First-principles data

CuFeSi (No. 63), at p = 16 GPa / SevenNet-l3i5 (machine-learned potential) / volume per atom: 10.8 Å³/atom